We ran SOGGA on KNa2Au3BiSb (space group R3m) and found that its B_0 is 31 GPa. When B2 RuGa (space group Pm-3m) is calculated with PBEsol+DMFT, the maximum PM-phase persistent d-shell moment is 0.156 μB, the maximum instantaneous local moment of a d shell is 1.468 μB and the quasiparticle mass enhancement is 1.231. When BaCuO4 (space group P-1) is calculated with HSE06 (remark: doubtful: two programs disagree under PBEsol), the c-axis length is 6.085 Å. When Mg2Zn3S4Se (space group I-4m2) is calculated with PBEsol, the modulus of rigidity (Hill average) is 24.12 GPa, the Hill-averaged Young's modulus is 64.58 GPa, the C11 is 110.7 GPa, the C12 is 32.18 GPa and the C13 is 56.07 GPa.